Computed values

ferroelectric orthorhombic hafnium oxide, substitutional Mg impurity at the Hf site adjacent to a substitutional Ta impurity at the Hf site, charge -2, spin 1/2, about C1 symmetry, nucleus: Ta with 7 O at 1.94 to 2.40 Å, part of the defect and with the most spin by DD-PBE0 on HSE06 geometries (remark: the electron may be partly the host's own) -> site spin magnetisation (Voronoi-cell integration) 0.699 electrons
4H-silicon carbide in #186, substitutional vanadium impurity at the Si site adjacent to a C vacancy, 4H polytype, charge +1, spin 1, on the hexagonal site of C and the hexagonal site of Si, about C3v symmetry, nucleus: V with 3 C at 2.01 to 2.02 Å, part of the defect and with the most spin by hybrid DFT (HSE06) -> site spin magnetisation (Voronoi-cell integration) 1.764 electrons, site-projected net spin of s character (PAW sphere) 0.017 electrons, PAW-sphere p spin population of the atom 0.015 electrons, integrated d spin density inside the atomic PAW sphere 1.619 electrons